At the r2SCAN+rVV10 level, HgCdS2 (space group Pna21) shows a nearest neighbours (Cd–S) of 2.53 Å and a nearest neighbours (Hg–S) of 2.55 Å.

At the DFT (r2SCAN) level, B (space group Pnnm) shows a rms displacement along one axis at 298 K (B) of 0.058 Å.

At the r2SCAN + spin-orbit coupling level, conduction-band electrons in CsAl(SO4)2 (space group P-3m1, no. 164) shows a Seebeck coefficient at 300 K (doping 1e+18 per cm³) of -408 μV/K, a Seebeck coefficient at 300 K (doping 1e+19 per cm³) of -217 μV/K and a Seebeck coefficient at 300 K (doping 1e+20 per cm³) of -71 μV/K.

According to r2SCAN and r2SCAN+rVV10, SrB2Se6 (space group Cmc21) has a largest Pockels coefficient of 1.94 pm/V, a largest n3r of 26.6 pm/V and a largest n3r over the permittivity along the field of 2.48 pm/V.